Relaxed structures from a DFT study of O on Si's site at the intrinsic stacking fault on (111) in SiC (F-43m)

They can include metastable forms, forms that only their symmetry keeps from distorting, and reference structures, such as a clean host or a free molecule. Many lattices were held, and may come from another functional. Learned potentials proposed many of the starting structures, and made any amorphous part.

A periodic cell with the fault and a point defect at one site (132 C, 1 O and 131 Si atoms), relaxed in r2SCAN:
264
Lattice="9.2362 -5.3325 0 0 10.6651 0 0 0 27.6685" pbc="T T T"
C 9.233 -5.331 1.875
C 7.694 -2.665 1.875
C 3.076 0.001 1.873
C 6.154 0.002 1.871
C 9.233 0.002 1.874
C 1.536 2.668 1.874
C 4.616 2.668 1.873
C 7.696 2.668 1.873
C 3.076 5.334 1.876
C 6.155 5.333 1.875
C 1.537 8 1.875
C 4.616 7.998 1.873
Si 6.155 -3.555 2.502
Si 9.233 -3.554 2.501
Si 1.537 -0.887 2.501
Si 4.616 -0.89 2.496
Si 7.693 -0.886 2.498
Si 3.076 1.779 2.498
Si 6.157 1.78 2.496
Si 9.234 1.779 2.502
Si 1.536 4.446 2.501
Si 4.615 4.445 2.501
Si 7.694 4.445 2.502
Si 3.077 7.112 2.502
C 9.232 -3.553 4.388
C 1.537 -0.887 4.388
C 4.617 -0.891 4.38
C 7.691 -0.885 4.384
C 3.077 1.778 4.383
C 6.159 1.78 4.38
C 1.536 4.447 4.388
C 4.615 4.445 4.388
C 7.694 4.444 4.39
C -0.001 7.112 4.389
C 3.077 7.112 4.39
C 6.155 7.109 4.389
Si 3.077 -1.775 5.012
Si 6.155 -1.778 5.013
Si 9.229 -1.774 5.01
Si 1.537 0.892 5.012
Si 4.622 0.887 4.994
Si 7.696 0.891 5.013
Si 3.074 3.556 5.012
Si 6.154 3.555 5.012
Si 9.234 3.557 5.018
Si 1.538 6.224 5.019
Si 4.615 6.222 5.018
Si 7.694 6.221 5.019
C 3.08 -1.77 6.904
C 6.155 -1.78 6.9
C 9.224 -1.77 6.892
C 1.54 0.893 6.899
C 4.63 0.882 6.869
C 7.698 0.892 6.9
C 6.151 3.55 6.903
C 3.075 3.552 6.899
C 9.234 3.558 6.906
C 1.54 6.228 6.909
C 4.614 6.221 6.906
C 7.692 6.217 6.908
Si 4.616 -2.664 7.531
Si 7.694 -2.669 7.533
Si 0.001 0.004 7.533
Si 3.094 0.02 7.496
Si 6.165 -0.004 7.523
Si 4.609 2.643 7.495
Si 1.534 2.669 7.524
Si 7.694 2.667 7.53
Si 0.001 5.337 7.533
Si 3.076 5.329 7.534
Si 6.148 5.324 7.533
Si 1.542 8.011 7.534
C 4.611 -2.662 9.418
C 7.675 -2.679 9.421
C 0 0.009 9.421
C 6.185 -0.016 9.413
C 3.181 0.083 9.381
C 4.597 2.536 9.38
C 7.69 2.67 9.417
C 1.364 2.767 9.353
C 3.071 5.328 9.422
C 6.126 5.288 9.42
C 0 5.358 9.421
C 1.563 8.048 9.421
O 3.347 1.623 9.818
Si 7.711 -0.897 10.048
Si 0.008 7.138 10.05
Si 6.137 7.089 10.05
Si 9.228 -3.557 10.06
Si 4.657 -0.884 10.053
Si 1.569 -0.808 10.057
Si 6.173 1.741 10.052
Si 4.564 4.377 10.057
Si 7.692 4.441 10.05
Si 1.537 4.452 10.06
Si 3.079 7.116 10.05
C 9.224 -3.555 11.941
C 1.544 -0.874 11.934
C 4.623 -0.887 11.932
C 7.699 -0.89 11.934
C 6.158 1.772 11.932
C 4.608 4.432 11.934
C 7.692 4.444 11.934
C 1.533 4.453 11.941
C 0 7.119 11.933
C 3.076 7.114 11.934
C 6.149 7.105 11.933
C 3.072 1.781 12.15
Si 3.081 -1.771 12.565
Si 6.158 -1.78 12.566
Si 9.235 -1.777 12.571
Si 1.526 0.895 12.574
Si 4.62 0.887 12.571
Si 7.699 0.889 12.566
Si 6.153 3.549 12.565
Si 3.066 3.562 12.574
Si 1.535 6.227 12.569
Si 4.611 6.217 12.563
Si 7.689 6.221 12.569
Si 0 8.895 12.563
C 3.077 -1.774 14.457
C 6.156 -1.779 14.456
C 9.234 -1.777 14.462
C 1.523 0.886 14.476
C 4.626 0.883 14.472
C 7.697 0.89 14.457
C 3.073 3.569 14.476
C 6.153 3.554 14.457
C 9.234 3.558 14.455
C 1.535 6.227 14.459
C 4.614 6.221 14.455
C 7.69 6.222 14.459
Si 9.228 -3.554 15.095
Si 4.618 -0.89 15.092
Si 7.694 -0.888 15.089
Si 3.075 1.779 15.081
Si 6.158 1.777 15.093
Si 9.233 1.781 15.088
Si 1.534 4.45 15.095
Si 4.615 4.447 15.092
Si 7.693 4.445 15.088
Si 3.076 7.112 15.088
Si 6.153 7.11 15.088
Si 1.535 9.777 15.092
C 9.23 -3.552 16.985
C 4.615 -0.89 16.983
C 7.692 -0.887 16.98
C 3.076 1.779 16.978
C 6.156 1.78 16.983
C 9.233 1.78 16.98
C 1.534 4.446 16.985
C 4.617 4.446 16.983
C 7.694 4.445 16.979
C 3.076 7.111 16.98
C 6.153 7.111 16.98
C 1.537 9.776 16.983
Si 6.154 -1.777 17.607
Si 9.231 -1.775 17.608
Si 1.537 0.891 17.605
Si 4.614 0.891 17.605
Si 7.694 0.89 17.607
Si 3.076 3.555 17.605
Si 6.156 3.557 17.607
Si 9.233 3.556 17.607
Si 1.536 6.223 17.607
Si 4.615 6.223 17.607
Si 7.693 6.222 17.607
Si 3.076 8.888 17.607
C 3.075 -1.776 19.493
C 6.154 -1.777 19.492
C 9.232 -1.776 19.493
C 1.536 0.89 19.491
C 4.615 0.89 19.491
C 7.694 0.89 19.492
C 3.075 3.557 19.491
C 6.154 3.557 19.493
C 9.232 3.557 19.493
C 1.536 6.224 19.492
C 4.614 6.223 19.493
C 7.692 6.222 19.492
Si 9.233 -5.331 20.118
Si 4.615 -2.665 20.119
Si 7.694 -2.665 20.119
Si 3.075 0.002 20.118
Si 6.154 0.002 20.118
Si 9.233 0.002 20.119
Si 1.536 2.668 20.118
Si 4.614 2.667 20.118
Si 7.693 2.668 20.119
Si 3.075 5.334 20.118
Si 6.154 5.334 20.119
Si 1.536 8.001 20.119
C 9.233 -5.331 22.005
C 4.615 -2.665 22.005
C 7.694 -2.665 22.005
C 3.076 0.001 22.005
C 6.155 0.001 22.005
C 9.233 0.002 22.006
C 1.537 2.668 22.005
C 4.615 2.668 22.005
C 7.694 2.668 22.006
C 3.076 5.334 22.005
C 6.154 5.334 22.006
C 1.536 8.001 22.006
Si 6.154 -3.554 22.632
Si 9.234 -3.554 22.631
Si 1.537 -0.887 22.631
Si 4.615 -0.887 22.631
Si 7.694 -0.887 22.631
Si 3.076 1.779 22.631
Si 6.154 1.779 22.631
Si 9.233 1.779 22.632
Si 1.536 4.445 22.631
Si 4.615 4.445 22.631
Si 7.694 4.446 22.631
Si 3.076 7.112 22.631
C 6.155 -3.554 24.518
C 9.233 -3.554 24.518
C 1.537 -0.887 24.517
C 4.616 -0.887 24.517
C 7.694 -0.887 24.517
C 3.076 1.779 24.517
C 6.155 1.779 24.517
C 9.233 1.779 24.518
C 1.537 4.446 24.518
C 4.615 4.445 24.518
C 7.694 4.445 24.518
C 3.076 7.111 24.518
Si 7.694 -4.442 25.144
Si 3.076 -1.776 25.143
Si 6.155 -1.776 25.143
Si 9.233 -1.776 25.144
Si 1.537 0.89 25.144
Si 4.615 0.89 25.143
Si 7.694 0.89 25.143
Si 3.076 3.556 25.144
Si 6.155 3.556 25.143
Si 9.234 3.557 25.144
Si 1.536 6.223 25.144
Si 4.615 6.222 25.144
C 7.694 -4.442 27.031
C 3.076 -1.776 27.03
C 6.155 -1.776 27.029
C 9.233 -1.776 27.03
C 1.536 0.89 27.03
C 4.615 0.89 27.029
C 7.694 0.89 27.03
C 3.076 3.557 27.03
C 6.155 3.556 27.03
C 9.234 3.557 27.03
C 1.537 6.223 27.031
C 4.616 6.222 27.03
Si 9.233 -5.331 27.657
Si 4.616 -2.666 27.655
Si 7.694 -2.665 27.656
Si 3.076 0.001 27.655
Si 6.155 0.001 27.655
Si 9.234 0.002 27.656
Si 1.536 2.668 27.656
Si 4.615 2.668 27.655
Si 7.695 2.668 27.655
Si 3.076 5.334 27.657
Si 6.155 5.333 27.657
Si 1.537 8 27.657

A periodic cell with the fault and a point defect at one site (132 C, 1 O and 131 Si atoms), relaxed in r2SCAN:
264
Lattice="9.2362 -5.3325 0 0 10.6651 0 0 0 27.6685" pbc="T T T"
C 4.618 -2.652 1.882
C 7.697 -2.654 1.879
C 0.002 0.013 1.879
C 3.078 0.013 1.881
C 6.155 0.013 1.879
C 9.235 0.014 1.878
C 1.54 2.68 1.879
C 4.617 2.68 1.879
C 7.696 2.679 1.879
C 6.158 5.346 1.878
C 3.078 5.35 1.882
C 1.539 8.013 1.882
Si 6.158 -3.541 2.508
Si 1.54 -0.875 2.511
Si 4.617 -0.874 2.511
Si 7.695 -0.874 2.504
Si 0.002 1.791 2.507
Si 3.079 1.792 2.508
Si 6.155 1.791 2.507
Si 9.235 1.791 2.508
Si 1.539 4.46 2.505
Si 4.618 4.46 2.506
Si 7.698 4.458 2.504
Si 3.078 7.129 2.515
C 6.159 -3.537 4.395
C 1.54 -0.869 4.401
C 4.617 -0.869 4.401
C 7.693 -0.869 4.388
C 0.003 1.795 4.394
C 3.079 1.796 4.395
C 6.154 1.795 4.394
C 9.234 1.796 4.394
C 1.539 4.466 4.39
C 4.618 4.466 4.39
C 7.701 4.463 4.388
C 3.078 7.139 4.409
Si 7.7 -4.426 5.021
Si 6.157 -1.759 5.023
Si 9.234 -1.756 5.012
Si 3.079 -1.743 5.046
Si 1.543 0.908 5.029
Si 4.614 0.908 5.029
Si 7.694 0.907 5.021
Si 3.079 3.577 5.016
Si 6.16 3.577 5.012
Si 1.538 6.243 5.024
Si 4.619 6.243 5.024
Si 0 8.906 5.023
C 7.701 -4.423 6.907
C 6.156 -1.758 6.909
C 9.228 -1.749 6.891
C 1.54 0.915 6.92
C 4.617 0.914 6.92
C 7.692 0.909 6.907
C 3.078 3.58 6.896
C 6.166 3.584 6.891
C 1.54 6.247 6.91
C 4.618 6.247 6.91
C 0.001 8.907 6.909
C 3.079 -1.724 6.957
Si 4.618 -2.641 7.545
Si 7.699 -2.646 7.534
Si 0.001 0.018 7.54
Si 6.156 0.018 7.54
Si 9.234 0.022 7.532
Si 1.542 2.693 7.524
Si 4.615 2.693 7.524
Si 7.695 2.686 7.534
Si 3.079 5.353 7.532
Si 6.16 5.354 7.532
Si 1.539 8.024 7.545
Si 3.079 0.078 7.6
C 1.37 2.774 9.345
C 4.789 2.774 9.345
C 9.235 -5.328 9.428
C 4.615 -2.652 9.428
C 7.685 -2.657 9.42
C 6.16 0.004 9.428
C 9.231 0.024 9.417
C 7.709 2.676 9.42
C 3.079 5.35 9.418
C 6.164 5.356 9.417
C 1.544 8.013 9.428
C 3.079 0.028 9.563
Si 9.232 -3.554 10.046
Si 6.156 -3.545 10.049
Si 7.703 -0.885 10.046
Si 6.162 1.778 10.047
Si 7.692 4.447 10.046
Si 1.544 4.457 10.037
Si 4.614 4.457 10.038
Si 0.002 7.12 10.049
Si 3.079 7.118 10.049
Si 4.644 -0.891 10.083
Si 1.515 9.774 10.083
O 3.081 1.458 10.277
C 9.234 -3.577 11.93
C 7.701 -0.91 11.933
C 3.08 1.641 11.867
C 6.161 1.755 11.931
C 1.541 4.421 11.918
C 4.618 4.421 11.918
C 7.694 4.422 11.933
C 0 7.086 11.935
C 3.079 7.092 11.933
C 6.159 7.086 11.935
C 4.637 -0.929 11.953
C 1.522 9.736 11.953
Si 3.079 3.5 12.48
Si 6.171 -1.81 12.575
Si 1.515 0.84 12.559
Si 4.644 0.839 12.559
Si 7.7 0.865 12.564
Si 0.004 3.532 12.557
Si 6.155 3.532 12.557
Si 9.224 3.523 12.575
Si 1.544 6.197 12.561
Si 4.615 6.197 12.562
Si 7.695 6.197 12.564
Si 3.079 8.862 12.572
C 1.539 0.865 14.448
C 4.619 0.865 14.449
C 0 3.533 14.449
C 3.079 3.506 14.403
C 6.159 3.533 14.449
C 6.162 -1.803 14.461
C 7.697 0.866 14.455
C 9.233 3.53 14.461
C 1.542 6.196 14.451
C 4.617 6.196 14.451
C 7.698 6.198 14.455
C 3.079 8.865 14.459
Si 4.621 -0.913 15.086
Si 7.7 -0.91 15.087
Si 3.079 1.75 15.075
Si 0 1.757 15.083
Si 6.159 1.757 15.082
Si 1.545 4.413 15.065
Si 4.614 4.413 15.065
Si 7.695 4.422 15.087
Si 0.001 7.085 15.087
Si 3.079 7.086 15.085
Si 6.158 7.085 15.087
Si 1.538 9.752 15.086
C 4.619 -0.906 16.976
C 7.699 -0.907 16.977
C 0.001 1.759 16.974
C 3.079 1.759 16.969
C 6.158 1.759 16.974
C 1.545 4.422 16.963
C 4.614 4.422 16.963
C 7.696 4.426 16.977
C 0.001 7.091 16.977
C 3.079 7.092 16.975
C 6.157 7.09 16.977
C 1.539 9.759 16.976
Si 6.159 -1.795 17.603
Si 1.54 0.872 17.601
Si 4.619 0.872 17.601
Si 7.698 0.871 17.603
Si 0.003 3.538 17.599
Si 3.079 3.536 17.598
Si 6.155 3.538 17.598
Si 1.541 6.201 17.599
Si 4.617 6.201 17.599
Si 7.697 6.204 17.603
Si 0 8.87 17.603
Si 3.079 8.871 17.602
C 6.158 -1.79 19.488
C 1.54 0.877 19.487
C 4.618 0.877 19.487
C 7.697 0.877 19.489
C 0.002 3.544 19.486
C 3.079 3.542 19.485
C 6.156 3.544 19.486
C 1.54 6.208 19.486
C 4.618 6.208 19.486
C 7.698 6.21 19.489
C 0 8.876 19.488
C 3.079 8.875 19.488
Si 7.698 -2.677 20.116
Si 3.079 -0.011 20.116
Si 6.157 -0.011 20.116
Si 1.54 2.655 20.115
Si 4.618 2.655 20.115
Si 7.696 2.656 20.116
Si 0 5.322 20.116
Si 3.079 5.321 20.115
Si 6.158 5.322 20.116
Si 1.54 7.987 20.115
Si 4.618 7.987 20.115
Si 0.001 10.654 20.116
C 7.697 -2.671 22.003
C 3.079 -0.005 22.003
C 6.157 -0.005 22.003
C 1.54 2.661 22.002
C 4.618 2.661 22.002
C 7.696 2.661 22.002
C 0 5.327 22.003
C 3.079 5.327 22.002
C 6.158 5.327 22.003
C 1.539 7.993 22.002
C 4.618 7.993 22.002
C 0 10.66 22.003
Si 4.618 -0.893 22.631
Si 7.697 -0.893 22.631
Si 0 1.773 22.631
Si 3.079 1.774 22.631
Si 6.157 1.773 22.631
Si 1.539 4.44 22.631
Si 4.618 4.44 22.631
Si 7.697 4.44 22.631
Si 0 7.106 22.631
Si 3.079 7.106 22.631
Si 6.158 7.106 22.631
Si 1.54 9.772 22.631
C 6.158 -3.554 24.518
C 1.539 -0.888 24.518
C 4.618 -0.888 24.518
C 7.696 -0.888 24.518
C 0 1.779 24.518
C 3.078 1.779 24.518
C 6.157 1.779 24.518
C 1.539 4.445 24.518
C 4.618 4.445 24.518
C 7.697 4.445 24.518
C 0 7.111 24.518
C 3.078 7.111 24.518
Si 7.697 -4.442 25.146
Si 3.078 -1.776 25.147
Si 6.157 -1.776 25.146
Si 1.539 0.891 25.146
Si 4.618 0.891 25.146
Si 7.696 0.891 25.146
Si 0 3.557 25.146
Si 3.079 3.558 25.146
Si 6.157 3.557 25.146
Si 1.539 6.224 25.146
Si 4.618 6.224 25.146
Si 0 8.889 25.146
C 7.697 -4.437 27.032
C 3.078 -1.77 27.034
C 6.157 -1.77 27.033
C 1.54 0.896 27.033
C 4.617 0.896 27.033
C 7.696 0.896 27.032
C 0 3.562 27.032
C 3.078 3.564 27.034
C 6.157 3.562 27.032
C 1.539 6.229 27.033
C 4.618 6.229 27.033
C 0 8.894 27.033
Si 4.618 -2.658 27.663
Si 7.697 -2.659 27.661
Si 0.001 0.008 27.661
Si 3.078 0.008 27.662
Si 6.156 0.008 27.661
Si 1.539 2.675 27.661
Si 4.617 2.675 27.661
Si 7.696 2.674 27.661
Si -0.001 5.341 27.66
Si 3.078 5.343 27.662
Si 6.158 5.341 27.66
Si 1.539 8.007 27.663

A periodic cell with the fault and a point defect at one site (132 C, 1 O and 131 Si atoms), relaxed in r2SCAN:
264
Lattice="9.2362 -5.3325 0 0 10.6651 0 0 0 27.6685" pbc="T T T"
C 4.617 -2.666 1.875
C 7.694 -2.666 1.873
C 0 0 1.87
C 3.078 -0.001 1.873
C 6.157 0 1.875
C 1.538 2.666 1.873
C 4.619 2.667 1.874
C 7.697 2.666 1.875
C -0.001 5.332 1.875
C 3.078 5.332 1.875
C 6.157 5.333 1.875
C 1.538 7.996 1.873
Si 6.156 -3.555 2.502
Si 9.233 -3.554 2.495
Si 4.617 -0.889 2.501
Si 7.696 -0.889 2.502
Si 3.079 1.778 2.497
Si 6.158 1.777 2.502
Si 1.539 4.443 2.501
Si 4.618 4.444 2.502
Si 7.697 4.444 2.498
Si -0.001 7.109 2.502
Si 3.078 7.11 2.502
Si 1.538 9.774 2.495
C 6.155 -3.554 4.389
C 9.232 -3.554 4.379
C 4.617 -0.888 4.388
C 7.696 -0.89 4.39
C 3.077 1.777 4.383
C 6.158 1.777 4.389
C 1.539 4.443 4.388
C 4.618 4.445 4.389
C 7.699 4.445 4.383
C -0.001 7.108 4.389
C 3.077 7.11 4.39
C 1.538 9.772 4.379
Si 3.077 -1.776 5.012
Si 6.156 -1.777 5.018
Si 1.533 0.885 4.993
Si 4.617 0.89 5.012
Si 7.697 0.887 5.019
Si 0 3.553 5.012
Si 3.079 3.554 5.012
Si 6.161 3.557 5.011
Si 9.235 3.553 5.013
Si 1.539 6.22 5.018
Si 4.616 6.222 5.019
Si 7.695 6.221 5.013
C 3.074 -1.772 6.903
C 6.156 -1.776 6.906
C 1.524 0.88 6.868
C 4.614 0.891 6.899
C 7.699 0.883 6.908
C 0.003 3.548 6.903
C 3.079 3.55 6.899
C 6.166 3.56 6.892
C 9.235 3.55 6.9
C 1.54 6.219 6.906
C 4.614 6.225 6.909
C 7.692 6.222 6.9
Si 4.612 -2.656 7.534
Si 7.696 -2.668 7.53
Si 3.06 0.017 7.496
Si 6.153 0.002 7.533
Si 1.545 2.641 7.495
Si 4.619 2.667 7.525
Si 7.696 2.662 7.533
Si 0.006 5.322 7.534
Si 3.079 5.327 7.533
Si 6.154 5.334 7.533
Si 9.226 5.326 7.523
Si 1.538 7.999 7.53
C 7.7 -2.665 9.417
C 4.591 -2.619 9.42
C 6.154 0.006 9.421
C 2.973 0.08 9.38
C 1.556 2.534 9.38
C 7.715 2.651 9.421
C 4.79 2.765 9.354
C 0.028 5.285 9.42
C 3.083 5.326 9.421
C 9.205 5.314 9.413
C 6.154 5.355 9.421
C 1.543 8 9.417
O 2.807 1.619 9.818
Si 6.146 -3.529 10.049
Si 7.699 -0.894 10.05
Si 7.679 4.433 10.048
Si 0.017 7.086 10.049
Si 3.075 7.114 10.05
Si 9.217 -3.594 10.052
Si 4.585 -0.81 10.056
Si 6.162 1.773 10.06
Si 1.591 4.375 10.056
Si 4.617 4.449 10.06
Si 1.497 9.778 10.052
C 9.232 -3.563 11.931
C 6.154 -3.548 11.932
C 4.61 -0.876 11.934
C 7.699 -0.891 11.933
C 6.166 1.775 11.941
C 1.547 4.43 11.934
C 7.691 4.44 11.933
C 4.621 4.451 11.941
C 0.005 7.102 11.932
C 3.079 7.112 11.933
C 1.531 9.776 11.931
C 3.082 1.778 12.149
Si 3.074 -1.773 12.565
Si 6.154 -1.772 12.563
Si 1.534 0.885 12.571
Si 4.628 0.893 12.573
Si 7.701 0.886 12.569
Si 0.002 3.547 12.565
Si 3.088 3.56 12.573
Si 6.155 3.553 12.571
Si 9.232 3.55 12.565
Si 1.543 6.215 12.563
Si 4.619 6.225 12.569
Si 7.691 6.219 12.565
C 3.078 -1.776 14.456
C 6.158 -1.777 14.454
C 1.528 0.882 14.472
C 4.631 0.885 14.475
C 7.701 0.887 14.459
C 0.002 3.552 14.456
C 3.082 3.567 14.475
C 6.157 3.554 14.461
C 9.235 3.552 14.456
C 1.541 6.22 14.455
C 4.619 6.224 14.459
C 7.694 6.221 14.456
Si 6.157 -3.554 15.088
Si 9.233 -3.557 15.092
Si 4.62 -0.89 15.092
Si 7.698 -0.89 15.088
Si 3.079 1.777 15.081
Si 6.163 1.777 15.095
Si 1.54 4.445 15.092
Si 4.621 4.448 15.095
Si 7.697 4.443 15.089
Si 0.002 7.108 15.088
Si 3.079 7.11 15.088
Si 1.537 9.774 15.092
C 6.158 -3.555 16.979
C 9.235 -3.554 16.983
C 4.618 -0.891 16.983
C 7.697 -0.889 16.979
C 3.079 1.777 16.978
C 6.161 1.779 16.985
C 1.538 4.444 16.983
C 4.621 4.445 16.985
C 7.699 4.444 16.98
C 0.002 7.11 16.98
C 3.079 7.109 16.979
C 1.54 9.774 16.983
Si 7.697 -4.444 17.607
Si 6.158 -1.778 17.607
Si 1.541 0.889 17.605
Si 4.618 0.889 17.605
Si 7.699 0.888 17.607
Si 0 3.555 17.607
Si 3.08 3.554 17.605
Si 6.16 3.556 17.608
Si 1.54 6.221 17.607
Si 4.619 6.222 17.607
Si 0.001 8.887 17.607
Si 3.079 8.886 17.607
C 7.697 -4.444 19.492
C 3.079 -1.778 19.493
C 6.159 -1.778 19.492
C 1.54 0.888 19.491
C 4.619 0.888 19.492
C 7.699 0.888 19.492
C 0.001 3.555 19.493
C 3.08 3.555 19.492
C 6.159 3.555 19.494
C 1.54 6.221 19.492
C 4.619 6.222 19.492
C 0.001 8.887 19.492
Si 4.619 -2.666 20.119
Si 7.698 -2.666 20.119
Si 0.001 0 20.118
Si 3.079 0 20.118
Si 6.158 0 20.118
Si 1.54 2.666 20.118
Si 4.619 2.666 20.118
Si 7.698 2.666 20.119
Si 0.001 5.332 20.119
Si 3.08 5.332 20.118
Si 6.158 5.333 20.119
Si 1.54 7.999 20.119
C 4.619 -2.666 22.005
C 7.697 -2.666 22.005
C 0 0 22.005
C 3.079 0 22.005
C 6.158 0 22.005
C 1.54 2.666 22.005
C 4.619 2.666 22.005
C 7.698 2.666 22.005
C 0.001 5.332 22.005
C 3.079 5.333 22.005
C 6.158 5.333 22.005
C 1.54 7.999 22.005
Si 6.158 -3.555 22.632
Si 1.54 -0.889 22.631
Si 4.619 -0.888 22.631
Si 7.697 -0.889 22.631
Si 0.001 1.777 22.631
Si 3.079 1.778 22.631
Si 6.158 1.777 22.631
Si 1.54 4.444 22.631
Si 4.619 4.444 22.631
Si 7.697 4.444 22.631
Si 0.001 7.11 22.631
Si 3.079 7.11 22.631
C 6.158 -3.555 24.518
C 1.54 -0.889 24.517
C 4.618 -0.889 24.517
C 7.697 -0.889 24.518
C 0 1.777 24.517
C 3.079 1.778 24.517
C 6.158 1.778 24.518
C 1.54 4.443 24.517
C 4.618 4.444 24.518
C 7.697 4.444 24.517
C 0 7.11 24.518
C 3.079 7.11 24.518
Si 7.697 -4.444 25.143
Si 3.079 -1.778 25.143
Si 6.157 -1.777 25.144
Si 1.54 0.889 25.143
Si 4.618 0.889 25.144
Si 7.697 0.889 25.144
Si 0 3.555 25.143
Si 3.079 3.555 25.144
Si 6.158 3.555 25.144
Si 1.539 6.221 25.144
Si 4.618 6.221 25.144
Si 0 8.887 25.143
C 7.696 -4.444 27.029
C 3.078 -1.778 27.03
C 6.157 -1.777 27.03
C 1.54 0.889 27.029
C 4.618 0.889 27.03
C 7.697 0.889 27.03
C -0.001 3.555 27.03
C 3.079 3.555 27.03
C 6.158 3.555 27.03
C 1.539 6.22 27.03
C 4.618 6.221 27.03
C 0 8.887 27.029
Si 4.617 -2.666 27.657
Si 7.696 -2.666 27.655
Si 0 0 27.654
Si 3.079 0 27.655
Si 6.157 0 27.657
Si 1.539 2.666 27.655
Si 4.618 2.667 27.656
Si 7.697 2.666 27.656
Si -0.001 5.332 27.656
Si 3.079 5.333 27.657
Si 6.157 5.333 27.656
Si 1.539 7.998 27.655
